First-principles data

According to r2SCAN+rVV10, MgZnTeSe (R3m) has a BTE-calculated LTC along the a axis at 300 K using r2SCAN of 6.96 W/m-K, a b-axis lattice thermal conductivity at 300 K from the Boltzmann transport equation with r2SCAN of 6.96 W/m-K, a lattice thermal conductivity κL in the c direction at 300 K from the phonon BTE with the r2SCAN functional of 7.67 W/m-K, a MFP below which phonons contribute 50% of κ_lat at 300 K (r²SCAN, BTE) of 53.6 nm, a κL (avg., isotopically pure, 300 K, r2SCAN-BTE) of 7.54 W/m-K and a four-phonon scattering rate of heat-carrying phonons normalized to their total rate at 300 K (Boltzmann equation, r2SCAN functional) of 21.6 %.